Calculated properties

We ran r2SCAN on Ca3NiGe3 (C2/m) and found that its colour CIELAB (L*) is 71, its colour CIELAB (a*) is 0.00, its colour CIELAB (b*) is -2 and its colour CIELAB (C*) is 2.